Calculated properties

Calculations on triclinic Li4Ga4S4Te3Se (No. 1) with PET-OMat-S (machine-learned potential) yield a formation energy from the elements of -0.85 eV/atom.
With r2SCAN meta-GGA, we obtain for a neutral arsenic-on-antimony antisite defect (As_Sb) in trigonal Hf4Sb2AsP (No. 164) (supercell of 32 atoms) (remark: doubtful) a density of states within about 0.4 eV of the Fermi energy of 0.253 states/eV per atom.
With BEEF-vdW, we obtain for a copper substitutional on nickel (Cu_Ni) in orthorhombic NiAl3 (No. 47) (1 in every 8 substituted) (remark: doubtful: it includes the strain energy of another functional's geometry) a substitution energy of 0.81 eV.
With HSEsol, we obtain for orthorhombic In5Al (No. 65) (remark: doubtful) a density of states within about 0.2 eV of the Fermi energy of 0.324 states/eV per atom.
With r2SCAN meta-GGA, we obtain for a lead substitutional on bismuth (Pb_Bi) in rhombohedral LaBiAl2O6 (No. 155) (1 in every 4 substituted) a total spin magnetic moment of the cell of 0.998 μ_B and a largest single-site spin moment (m_max) of 0.197 μ_B.
Calculations on the (110) surface of monoclinic La3GaO (No. 12) (12.4 Å thick film) with r2SCAN+D3(BJ)-ATM yield a workfunction of 2.37 eV.
With r2SCAN+rVV10, we obtain for a two-dimensional crystal of monoclinic Bi2SSeI2 (No. 6) (1-layer-thick film) (remark: doubtful) an ionisation energy of 6.34 eV.
With r2SCAN meta-GGA, we obtain for monoclinic CoPt2Si3 (No. 11) a V/N of 13.4 Å3/atom.
Calculations on tetragonal Cd5S4Se (No. 82) with PET-MAD-S 1.6 (machine-learned potential) (remark: without LO-TO splitting) yield a highest-frequency Γ mode without LO–TO splitting of 287 cm-1.
Calculations on Ta4SeS11 (Pm) with rev-vdW-DF2 yield a V/N of 18.9 Å3/atom.
Calculations on orthorhombic Fe2CoNi (No. 47) with DFT (PBEsol) yield a density of states within about 0.2 eV of the Fermi energy of 1.104 states/eV per atom, a Fermi velocity averaged over the Fermi surface of 2.793 10⁵ m/s, a spin polarization near E_F of -36.24 %, an isotropic shear modulus μ (Hill approximation) of 76.08 GPa, a VRH-averaged elastic modulus E of 201.1 GPa and a largest single-site spin moment (m_max) of 2.467 μ_B.
With MACE-MPA-0 (machine-learned potential), we obtain for a cadmium substitutional on tin (Cd_Sn) in tetragonal Zr4NiSn (No. 124) (1 in every 4 substituted) a substitution energy of 1.20 eV.